transition-state theory on optB88-vdW//r2SCAN+rVV10 (no better than guessing on published processes) predicts that the initial uptake of tetrakis(dimethylamido)hafnium after the inhibitor methoxytrimethylsilane (100 Pa; a full layer wherever it stays) on bare Ru(0001) surface relative to amorphous HfO₂ with 6.7 OH nm⁻² (precursor at 10 Pa) (remark: r2SCAN+rVV10 missed its lab check on sticking probabilities; first steps on ideal surfaces, not a film's selectivity; one patch of a glass that a learned potential made; the limits are for a further step that takes 1 s or no time; this approach missed its lab check on selectivity; uptake on HfO2 is rough; uptake on Ru(0001) is rough) has a lower limit of log10 of the uptake-rate ratio Ru(0001)/HfO₂ at 150 °C of -9.6, a lower limit of log10 of the uptake-rate ratio Ru(0001)/HfO₂ at 250 °C of -7.7, an upper bound for the uptake rate on Ru(0001) relative to that on HfO₂, as log10, at 150 °C of 3.3 and an upper bound for the uptake rate on Ru(0001) relative to that on HfO₂, as log10, at 250 °C of 2.6.